{"compound": "RuFeIr4", "space_group": "Pmmm", "system": "(110) surface, 8.7 Å film", "method": "TASK", "remark": "doubtful", "vacuum work function [eV]": 5.03}
{"compound": "2H-silver aluminum oxide(10-10)", "system": "d_slab = 10.0 Å", "method": "HSE06", "average nearest-neighbor distance [angstrom]": 1.933, "separation of the film's two opposite outermost atomic planes [angstrom]": 9.543, "minimum interatomic distance [angstrom]": 1.823}